Calculated properties

Task: estimate the PBEsol result for ZnAl2B6 (P6/mmm).
Answer: bulk modulus 191 GPa

Task: estimate the r2SCAN+D3(BJ) result for indium(II) sulfide (R-3m, #166) (+1.5% shear strain between [11-20] and [0001]).
Answer: lowest optical phonon at the zone centre (negative if imaginary) 47.68 cm⁻¹